{"formula": "reaction Ir(MeCp)(cod)* + O* → Ir(cyclo[C(CH2)CHCHCHCH])(cod)* + OH* on Ir(111)", "case": "cod: 1,5-cyclooctadiene", "xc": "harmonic transition-state theory on RPBE//rev-vdW-DF2", "common logarithm of the rate constant of the forward reaction in s⁻¹ per site, at 200 °C and unit coverages": -1.7, "common logarithm of the rate constant of the forward reaction in s⁻¹ per site, at 300 °C and unit coverages": 0.8, "common logarithm of the rate constant of the forward reaction in s⁻¹ per site, at 400 °C and unit coverages": 2.5, "lg(k_rev/s⁻¹) at 300 °C, site-normalised, unit coverages": -8.2}
{"formula": "the reaction CH2N* → HCN* + H* on Si/Ti-terminated C54-TiSi2(131) (axes a < b < c)", "xc": "harmonic transition-state theory on r2SCAN+rVV10//rev-vdW-DF2", "remark": "the same calculation in rev-vdW-DF2 missed its lab check on barriers", "200 °C forward rate constant, log10(k/s⁻¹)": 0.6, "300 °C forward rate constant, log10(k/s⁻¹)": 2.7, "400 °C forward rate constant, log10(k/s⁻¹)": 4.3}